Calculated properties

silicon(IV) sulfide (Pmc21) by r2SCAN+rVV10 -> formation energy -0.7 eV/atom; vs observed: SiS2 (Ibam): formation enthalpy = -250.6 kJ/mol, or -0.8658 eV/atom (298 K)
As3 Bi4 Te1 (Pm) by r2SCAN+rVV10 -> formation energy 0.0 eV/atom
Ge1 K6 O8 S1 (P21) by HSE06 -> formation energy -1.8 eV/atom
Mg1 Se3 Si1 (Cm) by r2SCAN -> formation energy -0.8 eV/atom
Hf3 Ni3 Sc1 Te8 Tl1 (Cm) by r2SCAN -> formation energy -0.8 eV/atom
magnesium potassium phosphate (P63) by PBEsol -> formation energy -2.6 eV/atom
Ba5 O15 Pt2 W2 (P321), spin-unpolarized by r2SCAN -> formation energy -2.4 eV/atom
Al3 W5 (P4/mmm) by r2SCAN -> formation energy 0.1 eV/atom
Ca2 Ga1 In2 O8 Sc1 (Cm) by HSE06 -> formation energy -2.4 eV/atom
ordered Sr0.25Ca0.75Si2 (P-3m1) by r2SCAN -> formation energy -0.4 eV/atom
AlB2-type TaB2 (P6/mmm) by PBEsol -> formation energy -0.7 eV/atom; vs observed: formation enthalpy = -50.2 kcal/mol
Bi2 Nb4 Si1 (I4/mcm) by r2SCAN+rVV10 -> formation energy -0.3 eV/atom
GeSiB5 (Cm) by r2SCAN+rVV10 -> formation energy 0.0 eV/atom
B1 H1 S1 (P63mc) by HSE06+D3 -> formation energy -0.4 eV/atom
ZnBe2N2 (R-3m) by r2SCAN -> formation energy -0.7 eV/atom
Al1 Ge2 Li1 P4 (I-4) by HSE06 -> formation energy -0.4 eV/atom